compound  space group  system  theory  remark  result
V2AlC (vanadium aluminium carbide)  P6_3/mmc, No. 194  interstitial Ir diffusion  PBEsol on r²SCAN geometries  not checked against measurements  migration barrier within the (001) plane 0.17 eV; upper bound on the barrier to 3D long-range migration, Em 5.98 eV; dissolution energy of Ir at the rate-limiting saddle point (reference: bulk iridium) 2.65 eV
GaP (gallium monophosphide)  -  Ag incorporated on the Ga sublattice, μ_tot(q = +1) = 3 μB, μ_tot(q = 0) = 2 μB  HISS  the spin is unsure; such values missed their lab check  vertical emission energy for radiative electron capture at charge state +1 2.25 eV; E_abs for hole photoemission to the valence band from q = +1 (vertical) 0.29 eV
HfO2 (polar orthorhombic Pca2₁) doped with Er on 6.25% of the cation sublattice and charge-balanced by vacancies on 1.56% of O sites  -  (111) thin film, 0% epitaxial strain, one Hf30Er2O63 SQS supercell, lowest unconstrained path found for ferroelectric switching of 32 f.u.  r2SCAN  not checked against measurements  ferroelectric switching barrier 45.8 meV per formula unit
GaN (gallium mononitride)  -  N vacancy defect neighboring Sc incorporated on the Ga sublattice, charge +2, spin 1/2, about Cs symmetry, nucleus: Ga with 4 N at 1.93 to 2.00 Å, 5.52 Å from the atom with the most spin, mean of 2 alike  DD-PBE0 on HSE06 geometries  -  e²qQ/h for ⁶⁹Ga 15.2 MHz; spin-up minus spin-down electron count in the atom's Voronoi cell 0.005 electrons
amorphous Ga-Zn oxide (Ga:Zn = 1:2)  -  H atom (neighbours Zn at 1.69 Å (which has 3 O), Ga at 1.79 Å (4 O); nearest O at 2.46 and 2.51 Å) at interstitial H (charge -1; as H on metal; nearest metals Zn at 1.7 Å, Ga at 1.8 Å, Ga at 2.7 Å, Zn at 2.8 Å and Zn at 3.0 Å)  LAK on r²SCAN geometries  such values missed their lab check, which had only other elements; a learned potential made the glass; usually not the lowest form at this charge; includes a lasting rearrangement of the glass  ²H QCC (C_Q) 0.064 MHz; EFG asymmetry parameter η 0.17
gas-phase abstraction TS connecting the reactants Ti(CH3)Cl3 + SiCl3 to the products Ti(CH3)Cl2 + SiCl4  -  along the doublet reaction coordinate  ωB97X-D3(BJ)  -  imaginary frequency magnitude 99 cm-1; additional inter-reactant Ti–Si bond distance 2.72 Å; MBO of the extra Ti–Si bond between the two reactants 0.46; net charge of the first reactant fragment from Hirshfeld population analysis -0.04 e; net unpaired spin population on the atoms from the first reactant 0.57
alpha-cristobalite SiO2 (101) surface carrying 4.9 × 10¹⁴ single silanols/cm²  -  band of the Ru-C stretch of CH bonded to two C and Ru (2 modes per cell) at the reacting site before the step O-Ru(EtCp)* + N2H4 → O-Ru(NHNH2)* + EtCpH (earlier: Ru(EtCp)(dmpd) binds at O-H and loses dmpd as Hdmpd; dmpd = 2,4-dimethylpentadienyl), 1.6 nm² supercell  PBEsol  another conformer than in r2SCAN+rVV10  mean length of the bonds involved in the stretch 2.091 Å
IrO2 (iridium(IV) oxide)  P4_2/mnm, No. 136  N bound to the O vacancy, N adjacent to 3 Ir and 1 O, including the cost of creating the O vacancy, relative to gas-phase N2 and pure oxygen  r2SCAN  not checked against measurements  E_sol (no ZPE) 1.94 eV; zero-point-corrected energy of solution ΔE_sol 1.99 eV